Calculated properties

At the HSE06 at r²SCAN's lattice level, the carbon-carbon pair (C$_{Al}$–C$_{Al}$) in alpha-aluminum oxide (charge +4, Ci symmetry) shows a 2nd shortest C–O bond length at the defect of 1.258 angstrom and a minimum C-O bond distance at the defect site of 1.258 angstrom.
According to r²SCAN+rVV10, a C atom (bonded to O and Ni) of intact adsorbed Ni(CO)4 on bare (111)-oriented copper surface (coverage 1.14 per nm²) has a bond distance R(C–O) of 1.14 angstrom, a bond distance R(C–Ni) of 1.77 angstrom and a vertical distance above the highest heavy atom of the adsorbate-free surface of 3.9 angstrom.
According to r²SCAN+rVV10, a C atom (in C5H7CuO2; bonded to O and 2 C; one of 2 alike) of the adsorbed product of the step Cu(acac)2 → Cu(acac)* + acac* on bare Rh(111) (coverage 1.01 per nm²) (remark: the product may have lower forms) has a bond distance R(C–O) of 1.25 angstrom, a shortest C–C bond of 1.46 angstrom, a longest C–C bond of 1.50 angstrom and a vertical distance above the highest heavy atom of the adsorbate-free surface of 2.8 angstrom.
According to RPBE at r²SCAN's lattice, the carbon-strontium pair (C$_{O}$–Sr$_{Zr}$) in m-zirconium dioxide (charge -2, at a 4-fold site of O, C1 symmetry) (remark: the structure may be metastable in r2SCAN) has a bond length r(C–O) in the defect centre of 1.544 angstrom.